Simulation summary

Q: What does BLYP give for β-B2O3 [Cmc21] (remark: doubtful: it includes the strain energy of another functional's geometry)?
A: The structural energy difference relative to the P3121 form is 86.67 meV per atom.

Task: estimate the non-SCC DFTB (tight binding) result for rutile-type silica.
Answer: structural energy difference relative to the P3121 form 164.2 meV per atom